{"compound": "CaNaP", "space_group": "No. 216", "method": "r2SCAN+rVV10", "average volume per atom [Å³/atom]": 25.5}